Simulation summary

When Zr-substituted perovskite SrTiO3 (5 Zr on Ti sites per 8 formula units) (single SQS, zero stress, space group P1, pseudocubic axes with a ≤ b ≤ c) is calculated with DFT-LDA (remark: the same calculation in r2SCAN+rVV10 missed its lab check; the cell is polar, so this may be a frozen ferroelectric's response; omits the quantum motion that keeps real SrTiO3 non-polar), the soft-mode frequency along the a axis is 235 cm^-1, the soft-mode frequency (E ∥ b) is 74 cm^-1, the soft-mode frequency (E ∥ c) is 69 cm^-1, the fraction of the a-axis ionic permittivity due to the soft mode is 0.08, the b-axis soft-mode contribution normalized to the b-axis ionic dielectric constant is 0.14 and the Δε_soft/ε_ion along c is 0.12.

We ran DFT (PBEsol) on a rutile TiO2 supercell (8 formula units) with 1 Al and 1 Ta substituting for Ti atoms (epitaxial (110) film at a biaxial strain of 0%, most stable of the arrangements tested, Cm phase, in the ideal rutile frame with a ≤ b) (remark: the same calculation in r2SCAN+rVV10 missed its lab check; for one orientation of the dopants; the cell is polar, so this may be a frozen ferroelectric's response; r2SCAN+rVV10 missed a lab check of how strain shifts anatase's soft mode; undoped rutile TiO2 comes out much too soft) and found that its soft-mode frequency along the a axis is 80 cm^-1, its soft-mode frequency (E ∥ b) is 80 cm^-1, its soft-mode frequency (E ∥ c) is 111 cm^-1, its fraction of the a-axis ionic permittivity due to the soft mode is 0.13, its b-axis soft-mode contribution normalized to the b-axis ionic dielectric constant is 0.13 and its Δε_soft/ε_ion along c is 0.17.

When Ge-substituted perovskite SrTiO3 (1 Ge on Ti sites per 4 formula units) (unstressed P4/m structure, pseudo-cubic axes ordered a ≤ b ≤ c) is calculated with DFT (PBEsol) (remark: the same calculation in r2SCAN+rVV10 missed its lab check; omits the quantum motion that keeps real SrTiO3 non-polar), the soft-mode frequency along the a axis is 77 cm^-1, the soft-mode frequency (E ∥ b) is 77 cm^-1, the soft-mode frequency (E ∥ c) is 111 cm^-1, the fraction of the a-axis ionic permittivity due to the soft mode is 0.89, the b-axis soft-mode contribution normalized to the b-axis ionic dielectric constant is 0.89 and the Δε_soft/ε_ion along c is 0.80.

We ran r2SCAN+rVV10 on rutile TiO2 ((110) film strained 50% of the way to the lattice of WO2, space group Imma, the ideal rutile cell's axes a ≤ b) (remark: this method missed its lab check; r2SCAN+rVV10 missed a lab check of how strain shifts anatase's soft mode; undoped rutile TiO2 comes out much too soft) and found that its soft-mode frequency along the a axis is 121 cm^-1, its soft-mode frequency (E ∥ b) is 121 cm^-1, its soft-mode frequency (E ∥ c) is 118 cm^-1, its fraction of the a-axis ionic permittivity due to the soft mode is 0.18, its b-axis soft-mode contribution normalized to the b-axis ionic dielectric constant is 0.18 and its Δε_soft/ε_ion along c is 0.21.

We ran DFT (PBEsol) on Ba-substituted perovskite SrTiO3 (3 Ba on Sr sites per 4 formula units) (lowest arrangement found, (111) film at 0% biaxial strain, space group Pm, pseudocubic axes a ≤ b ≤ c) (remark: the same calculation in r2SCAN+rVV10 missed its lab check; for one orientation of the dopants; the cell is polar, so this may be a frozen ferroelectric's response; r2SCAN+rVV10 missed a lab check of how strain shifts anatase's soft mode; omits the quantum motion that keeps real SrTiO3 non-polar) and found that its soft-mode frequency along the a axis is 125 cm^-1, its soft-mode frequency (E ∥ b) is 157 cm^-1, its soft-mode frequency (E ∥ c) is 157 cm^-1, its fraction of the a-axis ionic permittivity due to the soft mode is 0.12, its b-axis soft-mode contribution normalized to the b-axis ionic dielectric constant is 0.20 and its Δε_soft/ε_ion along c is 0.20.

When a rutile TiO2 supercell (8 formula units) with 1 Dy and 1 Ta substituting for Ti atoms (stress-free Cm structure, most stable atomic arrangement found, ideal rutile cell setting (a ≤ b)) is calculated with r2SCAN+rVV10 (remark: this method missed its lab check; the cell is polar, so this may be a frozen ferroelectric's response; undoped rutile TiO2 comes out much too soft), the soft-mode frequency along the a axis is 15 cm^-1, the soft-mode frequency (E ∥ b) is 15 cm^-1, the soft-mode frequency (E ∥ c) is 87 cm^-1, the fraction of the a-axis ionic permittivity due to the soft mode is 0.42, the b-axis soft-mode contribution normalized to the b-axis ionic dielectric constant is 0.42 and the Δε_soft/ε_ion along c is 0.42.

We ran r2SCAN+rVV10 on anatase TiO2 with 1 Ca for Ti and 2 interstitial H in 16 formula units (lowest arrangement found, stress-free, space group C2, the ideal anatase cell's axes a ≤ b) (remark: this method missed its lab check) and found that its soft-mode frequency along the a axis is 263 cm^-1, its soft-mode frequency (E ∥ b) is 263 cm^-1, its soft-mode frequency (E ∥ c) is 57 cm^-1, its fraction of the a-axis ionic permittivity due to the soft mode is 0.17, its b-axis soft-mode contribution normalized to the b-axis ionic dielectric constant is 0.17 and its Δε_soft/ε_ion along c is 0.11.

We ran DFT (PBEsol) on (La, Na) co-doped SrTiO3 perovskite (1 La and 1 Na on Sr sites per 8 f.u.) (lowest-energy config. found, stress = 0, SG C2, pseudocubic a ≤ b ≤ c) (remark: the same calculation in r2SCAN+rVV10 missed its lab check; functionals disagree on whether it's polar; the cell is polar, so this may be a frozen ferroelectric's response; omits the quantum motion that keeps real SrTiO3 non-polar) and found that its soft-mode frequency along the a axis is 33 cm^-1, its soft-mode frequency (E ∥ b) is 33 cm^-1, its soft-mode frequency (E ∥ c) is 33 cm^-1, its fraction of the a-axis ionic permittivity due to the soft mode is 0.20, its b-axis soft-mode contribution normalized to the b-axis ionic dielectric constant is 0.20 and its Δε_soft/ε_ion along c is 0.65.

When (Sc, Ta) co-doped SrTiO3 perovskite (1 Sc and 1 Ta on Ti sites per 4 f.u.) (lowest-energy config. found, stress = 0, SG P1, pseudocubic a ≤ b ≤ c) is calculated with r2SCAN+rVV10 (remark: this method missed its lab check; functionals disagree on how polar it is; the cell is polar, so this may be a frozen ferroelectric's response; its symmetry isn't settled; omits the quantum motion that keeps real SrTiO3 non-polar), the soft-mode frequency along the a axis is 89 cm^-1, the soft-mode frequency (E ∥ b) is 89 cm^-1, the soft-mode frequency (E ∥ c) is 113 cm^-1, the fraction of the a-axis ionic permittivity due to the soft mode is 0.19, the b-axis soft-mode contribution normalized to the b-axis ionic dielectric constant is 0.18 and the Δε_soft/ε_ion along c is 0.23.

When Y-doped rutile TiO2 with 2 Y replacing Ti and 1 O vacancy per 16 formula units (most stable of the configurations tested, unstressed P1 structure, axes as in ideal rutile with a ≤ b) is calculated with r2SCAN+rVV10 (remark: this method missed its lab check; the rutile cell is partly reconstructed; the rutile cell can't hold a distortion that may lower it; the cell is polar, so this may be a frozen ferroelectric's response; undoped rutile TiO2 comes out much too soft), the soft-mode frequency along the a axis is 74 cm^-1, the soft-mode frequency (E ∥ b) is 74 cm^-1, the soft-mode frequency (E ∥ c) is 60 cm^-1, the fraction of the a-axis ionic permittivity due to the soft mode is 0.09, the b-axis soft-mode contribution normalized to the b-axis ionic dielectric constant is 0.16 and the Δε_soft/ε_ion along c is 0.40.

We ran DFT-LDA on BaTiO3 (perovskite) (epitaxial (110) film, 0% in-plane biaxial strain, R3m symmetry, axes apc ≤ bpc) (remark: the same calculation in r2SCAN+rVV10 missed its lab check; the cell is polar, so this may be a frozen ferroelectric's response; r2SCAN+rVV10 missed a lab check of how strain shifts anatase's soft mode) and found that its soft-mode frequency along the a axis is 160 cm^-1, its soft-mode frequency (E ∥ b) is 160 cm^-1, its soft-mode frequency (E ∥ c) is 160 cm^-1, its fraction of the a-axis ionic permittivity due to the soft mode is 0.18, its b-axis soft-mode contribution normalized to the b-axis ionic dielectric constant is 0.18 and its Δε_soft/ε_ion along c is 0.75.

When anatase TiO2:Al,F (1 Al replacing Ti, 1 F replacing O, 16-formula-unit cell) (stress-free Pm cell, most stable ordering found, in the frame of the ideal anatase cell with a ≤ b) is calculated with DFT-LDA (remark: the same calculation in r2SCAN+rVV10 missed its lab check), the soft-mode frequency along the a axis is 252 cm^-1, the soft-mode frequency (E ∥ b) is 256 cm^-1, the soft-mode frequency (E ∥ c) is 335 cm^-1, the fraction of the a-axis ionic permittivity due to the soft mode is 0.33, the b-axis soft-mode contribution normalized to the b-axis ionic dielectric constant is 0.42 and the Δε_soft/ε_ion along c is 0.10.

We ran r2SCAN+rVV10 on Ca-substituted perovskite SrTiO3 (4 Ca on Sr sites per 8 formula units) (single SQS, (110) film under -2% biaxial strain, space group Pm, pseudocubic axes a ≤ b) (remark: this method missed its lab check; the perovskite cell's tilts and polarity may come from its cation order; for one orientation of the dopants; the cell is polar, so this may be a frozen ferroelectric's response; r2SCAN+rVV10 missed a lab check of how strain shifts anatase's soft mode; omits the quantum motion that keeps real SrTiO3 non-polar) and found that its soft-mode frequency along the a axis is 78 cm^-1, its soft-mode frequency (E ∥ b) is 54 cm^-1, its soft-mode frequency (E ∥ c) is 122 cm^-1, its fraction of the a-axis ionic permittivity due to the soft mode is 0.52, its b-axis soft-mode contribution normalized to the b-axis ionic dielectric constant is 0.25 and its Δε_soft/ε_ion along c is 0.12.

When (Y, Nb) co-doped SrTiO3 perovskite (1 Y and 1 Nb on Ti sites per 4 f.u.) (lowest-energy config. found, stress = 0, SG P1, pseudocubic a ≤ b ≤ c) is calculated with DFT-LDA (remark: the same calculation in r2SCAN+rVV10 missed its lab check; the cell is polar, so this may be a frozen ferroelectric's response; omits the quantum motion that keeps real SrTiO3 non-polar), the soft-mode frequency along the a axis is 55 cm^-1, the soft-mode frequency (E ∥ b) is 89 cm^-1, the soft-mode frequency (E ∥ c) is 70 cm^-1, the fraction of the a-axis ionic permittivity due to the soft mode is 0.12, the b-axis soft-mode contribution normalized to the b-axis ionic dielectric constant is 0.13 and the Δε_soft/ε_ion along c is 0.22.

When TiO2 (anatase, 8 f.u.) with 2 of the Ti sites occupied by Al and 1 of the O sites vacant (lowest arrangement found, (001) film at +2% biaxial strain, space group P-1, the ideal anatase cell's axes a ≤ b) is calculated with r2SCAN+rVV10 (remark: this method missed its lab check; r2SCAN+rVV10 missed a lab check of how strain shifts anatase's soft mode), the soft-mode frequency along the a axis is 350 cm^-1, the soft-mode frequency (E ∥ b) is 67 cm^-1, the soft-mode frequency (E ∥ c) is 67 cm^-1, the fraction of the a-axis ionic permittivity due to the soft mode is 0.11, the b-axis soft-mode contribution normalized to the b-axis ionic dielectric constant is 0.23 and the Δε_soft/ε_ion along c is 0.13.

When Al-doped rutile TiO2 with 2 Al replacing Ti and 1 O vacancy per 16 formula units (lowest arrangement found, (100) film at -2% biaxial strain, space group Cm, the ideal rutile cell's axes) is calculated with r2SCAN+rVV10 (remark: this method missed its lab check; the rutile cell can't hold a distortion that may lower it; r2SCAN+rVV10 missed a lab check of how strain shifts anatase's soft mode; undoped rutile TiO2 comes out much too soft), the soft-mode frequency along the a axis is 90 cm^-1, the soft-mode frequency (E ∥ b) is 90 cm^-1, the soft-mode frequency (E ∥ c) is 88 cm^-1, the fraction of the a-axis ionic permittivity due to the soft mode is 0.41, the b-axis soft-mode contribution normalized to the b-axis ionic dielectric constant is 0.34 and the Δε_soft/ε_ion along c is 0.29.